Computed values

According to DFT-r2SCAN, monoclinic (P21/c) HfO2 with Y on 12.5% of the cation sites and compensating vacancies on 3.12% of the O sites, with the dopants filling adjacent cation planes in turn, normal to the polar phase's b axis (stress-free, Hf28Y4O62 cell) has a smallest of the three pseudocubic lattice parameters of 5.166 Å, a median of the three pseudocubic lattice parameters of 5.207 Å and a longest pseudocubic axis of 5.307 Å.